Q: What does RPBE on r2SCAN geometries give for sodium diffusion by exchange with a vacancy in scandium trialuminide (Pm-3m) (substitutional on the Al site, paired with an Al vacancy, chemical potentials limited by the elemental phases or spontaneous vacancy formation, competing compounds neglected) (remark: the same calculation in r2SCAN missed its lab check; diffusion in real samples may be far faster)?
A: The activation energy of diffusion with equilibrium vacancies, Al-rich is 2.28 eV and the activation energy of diffusion with equilibrium vacancies, Sc-rich is 1.70 eV.